formula  space group  case  theory  remark  result
trigonal Mn2Co3Ga  P-3m1, No. 164  Ge_{Ga} defect, 1 in 6  GAM  -  density of states within about 0.4 eV of the Fermi level 1.020 states/eV per atom; spin polarisation near the Fermi level -9.45 %; net spin moment of the cell 57.11 μB; largest spin moment on one atom 3.107 μB
hexagonal MnWN2  P63/mmc, No. 194  neutral V_{W} defect, 32-atom cell, from the pure elements  LDA  doubtful: it includes the strain energy of another functional's geometry  defect formation energy 2.43 eV
(1 0 0) orthorhombic Y3GeC surface  Cmcm, No. 63  5.5 Å film  LDA  -  density of states within about 0.4 eV of the Fermi level 0.825 states/eV per atom
orthorhombic V13Pd3  Amm2, No. 38  neutral Vac_{V} defect (site 2 of 7), 32-atom cell, V-rich  r2SCAN+SOC  doubtful: it includes the strain energy of another functional's geometry  defect formation energy 2.25 eV
trigonal Ta6CN2  P-3m1, No. 164  neutral C_{N} defect, 36-atom cell  SCAN+rVV10  -  density of states within about 0.4 eV of the Fermi level 0.369 states/eV per atom
WO2F2  Cc  sheet, 2 layers  HSE06  -  calculated smallest direct gap 4.553 eV
YScSe2  P-3m1  -  r2SCAN+SOC  -  density of states within about 0.2 eV of the Fermi level 0.585 states/eV per atom; mean Fermi velocity 4.030 10⁵ m/s
(1 1 0) orthorhombic SrAg2GeS4 surface  Pmn21, No. 31  10.6 Å film  PBEsol  -  ionization energy 5.02 eV
BaCaHgBi2  Cmc21  (010) surface, 9.3 Å film  r²SCAN  -  electron affinity 2.06 eV
cubic Ba2ZrRhO6  Fm-3m, No. 225  Nb_{Zr} defect, 1 in 4  MACE-MPA-0 (machine-learned potential)  -  substitution energy 0.90 eV
tetragonal ordered Sn0.8Ge0.2Se  I4, No. 79  -  PBEsol  -  volume 25.6 Å³/atom
KSe  P-62m  Ca substituting for K (site 1 of 2), 1 in 18  HSE06  doubtful: it includes the strain energy of another functional's geometry  substitution energy -0.85 eV